{"formula": "I-43d Bi4Si3O12(110) on Fm-3m PbSe(110)", "xc": "r²SCAN+rVV10", "work of separation [J/m²]": 0.51, "shortest distance across [Å]": 2.34, "interface dipole [eV]": -0.01}
{"formula": "HZO(101) [P-1] [baddeleyite (-101)]/red lead (100) [Pbam]", "xc": "r²SCAN+rVV10", "work of separation [J/m²]": 1.28, "shortest distance across [Å]": 2.01, "interface dipole [eV]": -0.04}